First-principles data

According to PBEsol, CuAsSe4 (C2/m) has a calculated band gap E_g of 0.00 eV.

According to HSE06, AgCu2LaBi2 (P-3m1) has a calculated band gap E_g of 0.00 eV.

According to HSE06, Rb3KZn2Pb2 (Pm) has a calculated band gap E_g of 0.60 eV.

At the HSE06+D3(BJ) level, HfSn2PtTe8 (P2/m) shows a calculated band gap E_g of 0.00 eV.

At the TM level, In3VO7 (R3m) (+2% (0001) biaxial strain, out-of-plane dimension fixed) shows a calculated band gap E_g of 2.45 eV.

At the DD-RSH-CAM level, Na2H16SO12 (P-1) ((001) biaxial strain, ε = +0.75%) shows a calculated band gap E_g of 10.68 eV.

According to TASK, Ag2Li2TiS4 (I-42m) (+2% uniaxial deformation along [001], cell otherwise fixed) has a calculated band gap E_g of 2.56 eV.

At the RS-DDH level, KBrF6 (potassium hexafluorobromate) (R-3m) shows a calculated band gap E_g of 7.01 eV.